According to DFT (r2SCAN), CaAl2ThO6 (space group P21/m) has a calculated direct gap E$_{g}$^dir of 5.06 eV. According to an optimally tuned hybrid (PBE-based), AlBiSrO$_{4}$ (space group Cm) has a tuned fraction of short-range exact exchange of 25.3 % and a position variance ⟨r²⟩ − ⟨r⟩² of the tuning Wannier function of 1.26 Å². According to a calculation of effective masses (r2SCAN on HSE06's structure, without spin-orbit coupling), AlHg$_{2}$PSe$_{2}$ (space group Cmc2$_{1}$) has an average hole effective mass of 1.01 m₀, an electron density-of-states effective mass of 0.11 m₀, an electron effective mass in the lightest direction of 0.11 m₀, a heaviest principal electron mass of 0.12 m₀, a vertical energy gap from the conduction band edge to the next band up of 0.75 eV and a DOS effective mass m$_{d}$* for holes of 1.26 m₀. According to rev-vdW-DF2, BaNaKH$_{4}$ (space group I4mm) has a mean atomic volume of 17.9 Å3/atom. According to PBEsol, Reuss's bound at 300 K, MgHo (space group Pm$\bar{3}$m) has a Reuss lower bound on the bulk modulus at T = 300 K from GGA-PBEsol of 43 GPa. At the r2SCAN+rVV10 level, LaTlP$_{2}$Se$_{6}$ (space group P2$_{1}$/c) shows a formation energy of -0.83 eV atom⁻¹. At the r2SCAN+rVV10 level, Li2CdZn (space group F-43m) shows a minimum plasma energy over polarizations of 7.81 eV, an α$_{sol}$ (flat surface) of 16 %, a LSPR quality factor −ε′/ε″ (λ = 555 nm) of 4.99, a reflectance R at λ = 555 nm of 89 %, a daylight transmittance at a film thickness of 10 nm of 62 % and a polarised reflectance contrast ΔR at 555 nm of 0 points. At the DFT (r2SCAN) level, NiBaRbH$_{6}$ (space group F$\bar{4}$3m) shows a formation energy of -0.36 eV atom⁻¹. At the DFT (r2SCAN) level, Be$_{3}$Pd$_{2}$Y (space group Cmmm) shows a formation energy of -0.55 eV atom⁻¹. According to derived from perturbation theory for the dielectric response (r2SCAN), NaBiSn2Te4 (space group C2/m) has a greatest of the three principal refractive indices of 5.50 and an average Born effective charge of Bi of 8.36 e. At the r2SCAN+rVV10 level, Re$_{3}$B$_{2}$ (space group P$\bar{3}$m1) shows a mean atomic volume of 11.3 Å3/atom. At the DFT (r2SCAN) level, RuLaSiH (space group P4/nmm) shows a calculated density of 6.55 g cm⁻³, a decomposition energy ΔE$_{d}$ (compound minus competing phases) of 7 meV atom⁻¹, an atomization energy per atom of 5.16 eV atom⁻¹ and an electronic DOS g(E$_{F}$) of 0.30 per eV per atom. At the r2SCAN+rVV10 level, BiAg$_{2}$Tl$_{3}$Te$_{4}$ (space group C2/m) shows a mean atomic volume of 31.1 Å3/atom. According to hybrid DFT (HSE06), SiCH2Br2 (space group Cc, monoclinic) has a calculated direct gap E$_{g}$^dir of 5.27 eV. According to DFT (r2SCAN), FeZrSi (space group Pnma) (non-spin-polarized) has a mean atomic volume of 14.7 Å3/atom. According to DFT (r2SCAN), NbK$_{4}$Se$_{4}$F (space group P$\bar{4}$3m) has a formation energy of -1.61 eV atom⁻¹. At the DFT (r2SCAN) level, CuInGa3 (space group I4mm) shows a calculated density of 7.21 g cm⁻³, a decomposition energy ΔE$_{d}$ (compound minus competing phases) of 62 meV atom⁻¹, an atomization energy per atom of 2.96 eV atom⁻¹ and an electronic DOS g(E$_{F}$) of 0.26 per eV per atom. At the DFT (r2SCAN) level, calcium zinc oxysulfide (space group P6$_{3}$mc) shows a maximum zone-center phonon frequency without the nonanalytic correction of 620 1/cm, a frequency of the most intense Raman mode in the 120–400 cm⁻¹ range of 196 1/cm, a scattering efficiency S of the strongest band at Raman shifts from 120 to 400 cm⁻¹ of 30.3 10⁻⁹ per cm and steradian, a total Raman efficiency S$_{tot}$ in the 120–400 cm⁻¹ window without LO lines of 115.5 10⁻⁹ per cm and steradian and a Raman area ratio A$_{peak}$/A$_{total}$ (strongest peak within 120–400 cm⁻¹ over full spectrum) of 14 %. According to hybrid DFT (HSE06), HgThSbP (space group P3m1) has a calculated direct gap E$_{g}$^dir of 1.70 eV, a calculated density of 8.13 g cm⁻³ and a decomposition energy ΔE$_{d}$ (compound minus competing phases) of 269 meV atom⁻¹. According to Boltzmann equation in r2SCAN, sodium digermanate (space group P2$_{1}$/c) (temperature: 300) has a mean phonon thermal conductivity at 300 K calculated with the r2SCAN functional of 2.58 W m⁻¹ K⁻¹, a lowest directional κ$_{L}$ at 300 K (r2SCAN, phonon BTE) of 1.57 W m⁻¹ K⁻¹, a highest-to-lowest directional ratio of lattice thermal conductivity κ$_{l}$ at 300 K obtained by solving the BTE with r2SCAN force constants of 1.99, a mean phonon Γ/ω (r2SCAN, 300 K) of 3.1 % and an off-diagonal fraction κ$_{OD}$/κ$_{L}$ at 300 K (BTE, r2SCAN) of 18 %. At the vdW-DF-cx level, Ag$_{2}$BrCl (space group Amm2) shows a calculated density of 6.25 g cm⁻³ and a decomposition energy ΔE$_{d}$ (compound minus competing phases) of 11 meV atom⁻¹. According to DFT (r2SCAN), BaCaNb4O8 (space group P21/m) has a formation energy of -2.88 eV atom⁻¹. At the r2SCAN, for one domain at 0 K level, potassium borohydride (space group P6$_{3}$mc) shows an absolute value of the piezoelectric charge constant d$_{33}$ along the c axis of 33.7 pC/N. According to r2SCAN+rVV10, for the best-conducting or the mean polarisation, BaSb8 (space group P4/mmm) has an E$_{pl}$ of the lowest plasmon mode (best-conducting or average polarization) of 5.46 eV.